DFT results

With DFT-r2SCAN, we obtain for Ca$_2$IrIn$_8$ in P4/mmm a N(E$_F$) including spin-orbit coupling of 0.37 per eV per atom.

With DFT-r2SCAN, we obtain for Ba$_2$Au$_6$ZnSn in C2/m a N(E$_F$) including spin-orbit coupling of 0.31 per eV per atom.